r²SCAN+rVV10+SOC gives ordered HfSe0.75S1.25 [Cm, no. 8] (Cm order with 50% unlike pairs) (remark: doubtful: it includes the strain energy of another functional's geometry) an energy relative to the Cm order with 58% unlike pairs of -0.709 meV/atom.

LDA gives ordered Cd0.5Zn0.5O [Cm, no. 8] (Cm order with 50% unlike pairs) (remark: doubtful: it includes the strain energy of another functional's geometry) an energy relative to the Cm order with 58% unlike pairs of 22.28 meV/atom.